Computed values

- hydroxylated α-Al2O3(0001) surface with 15.3 bridging OH groups per nm², band of the Hf-O stretch of O bonded to two Al and Hf (mixed with the Al-O stretch of O bonded to two Al and Hf; one mode per cell) at the reacting site before the step O-HfCl3* + H2O → O-HfCl2(OH)* + HCl (earlier: HfCl4 binds at O-H and loses Cl as HCl), simulation cell of 1.4 nm²: rev-vdW-DF2 (remark: such values missed their lab check in r2SCAN+rVV10) ν̃_harm 736 cm^-1